Calculated properties

optB88-vdW//rev-vdW-DF2 gives SiBr3CH3 adsorbed on Si-terminated ZrSi2(021) (axes c < a < b) (remark: the same calculation in rev-vdW-DF2 missed its lab check on binding energies) a harmonic-oscillator adsorption free energy at 10 Pa, 200 °C of 0.68 eV, a harmonic-oscillator adsorption free energy at 10 Pa, 300 °C of 0.93 eV and a harmonic-oscillator adsorption free energy at 10 Pa, 400 °C of 1.18 eV.